DFT results

With LDA, we obtain for a 4-layer WSe2 slab with the stacking sequence AbA BcB AbA BcB (anions in capital letters, lowest plane first, electric field D/ε0 applied along the stacking axis, positive bottom to top, atoms not allowed to move) (remark: not checked against measurements) an out-of-plane electronic polarizability per unit area divided by ε_0 (slope of potential step vs. field) of 22.51 Å.